Calculated properties

CuCrO<sub>4</sub> (Cmcm) by r2SCAN+U -> energy of formation -1.36 eV/atom
Cu<sub>2</sub>MgIn<sub>2</sub>S<sub>5</sub> (Cm) by r2SCAN+rVV10 -> energy of formation -0.82 eV/atom
BaCdSbF (P4/nmm) by r2SCAN+rVV10 -> energy of formation -2.05 eV/atom
delafossite CuRhO<sub>2</sub> by r²SCAN -> energy of formation -0.80 eV/atom
PaPt<sub>8</sub> (I4/mmm) by r²SCAN -> energy of formation -0.56 eV/atom
RbBaMn<sub>4</sub>As<sub>4</sub> (P4/mmm) by r²SCAN -> energy of formation -0.80 eV/atom
Ba<sub>2</sub>Zr<sub>3</sub>WF<sub>20</sub> (P1) by r²SCAN -> energy of formation -3.83 eV/atom
La<sub>3</sub>Mg<sub>7</sub>Ir<sub>4</sub> (C2/m) by GGA-PBEsol -> energy of formation -0.40 eV/atom
AgCuHgSnSe<sub>4</sub> (I-4) by r2SCANh -> energy of formation -0.36 eV/atom
Ni<sub>6</sub>CuZn<sub>3</sub> (P2<sub>1</sub>/m) by r²SCAN -> energy of formation -0.11 eV/atom
Gd3BiMo6O24 (P1) by r²SCAN -> energy of formation -2.50 eV/atom
ZrFe<sub>6</sub>Ge<sub>4</sub> (R-3m) by r²SCAN -> energy of formation -0.22 eV/atom